| crystal | space group | functional | remark | highest Γ-point phonon frequency [cm⁻¹] |
|---|---|---|---|---|
| NbZrAl4 | F-43m | PET-OMAD-S (machine-learned potential) | without LO-TO splitting | 516 |
| ScSnBr5 | Immm | PET-MAD-S 1.6 (machine-learned potential) | without LO-TO splitting | 218 |